Simulation summary

r2SCAN gives InGa6Sb5As2 [R3m, rhombohedral] a density of 5.486 g/cm³, a mean distance to the nearest neighbour of 2.582 Å, a lattice constant a of 4.292 Å, a lattice constant c of 73.54 Å and a mean distance from the Sb site to its 4 nearest neighbours of 2.651 Å. HSE06 gives CaRu3B2 [P6/mmm] (on the lattice of CaCo3B2) a calculated band gap of 0.00 eV. SevenNet-0 (machine-learned potential) predicts that Al8P4As3Sb [P3m1] (remark: without LO-TO splitting) has a top optical phonon of 412 cm-1. r2SCAN predicts that intermetallic CsAg5Bi2 [P3m1, trigonal] has a density of 7.884 g/cm³, a mean distance to the nearest neighbour of 2.961 Å, a lattice constant a of 4.821 Å, a lattice constant c of 11.41 Å and a mean distance from the Ag site to its first shell of neighbours of 3.044 Å. HISS gives the magnesium cobalt platinum antimonide Mg2CoPtSb2 [P-4m2, tetragonal] (remark: doubtful) an energy of mixing from MgCoSb and MgPtSb in the F-43m structure of -10.55 meV/atom. PET-OMat-S (machine-learned potential) predicts that intermetallic IrNiCu [I4mm, tetragonal] (at 2.5 gigapascals) has a volume of 12.4 Å³/atom. PBEsol predicts that Ag2CdGeSe2Te2 [C2, monoclinic] (uniaxial strain ∥ [010]: +0.5%) (remark: without LO-TO splitting) has a top optical phonon of 248 cm-1. PBEsol gives the barium platinum nitride Ba3PtN [Pm-3m, cubic] a density of states within about 0.2 eV of the Fermi level of 0.592 states/eV per atom, a shear modulus (Hill average) of 16.89 GPa, a Young's modulus (Hill average) of 44.50 GPa, an elastic constant C11 of 76.78 GPa, an elastic constant C12 of 22.47 GPa and an elastic constant C44 of 12.17 GPa.